Calculated properties

PbTi2SnO6 (P4/mmm), at 1.5 GPa; PBEsol; volume 11.9 A^3/atom
Ni₂In₂SnSb (No. 115); PBEsol; volume 19.6 A^3/atom
AgY2Ge2 (P4/mbm); r2SCAN (remark: doubtful: the average over energy may be far from the value at the Fermi level itself, and can even change the other way); average DOS within approximately ±0.2 eV of the Fermi level 0.461 states/eV per atom
cubic KBH₄ (No. 216), +2% uniaxial strain along [110], other dimensions held; SevenNet-l3i5 (machine-learned potential); strain energy per atom 0.326 meV per atom; axial stress under uniaxial loading (tensile positive) 0.414 GPa